Compound	Symmetry	System	Functional	Remark	Result
YIn3N4	C2/m	-	PBEsol	doubtful: the gap is so narrow that the bands may be inverted	effective mass of electrons 0.07 m_e
Y3Pd4	#148	uniaxial [0001] strain of +4.5%	r²SCAN	-	average transverse strain -1.533 %